We ran DFT (r2SCAN) on an O atom (bonded to 3 Ga; 2.59 Å from the defect) at interstitial H (charge -1; as H on metal; nearest metals Ga at 1.6 Å, Ga at 1.7 Å, Ga at 2.8 Å, Ga at 3.0 Å and Ga at 3.1 Å) in amorphous GaZnO_x (Ga/Zn = 5/1) (remark: not checked against measurements; a learned potential made the glass; usually not the lowest form at this charge; without the cell's charged background, about 0.2 eV higher per unit of positive charge; with the core hole its sign may differ) and found that its initial-state contribution to the O 1s binding energy shift from the average over O atoms in the defect-free film is -0.45 eV and its defect-induced initial-state shift in the O 1s binding energy of the same atom is -0.42 eV.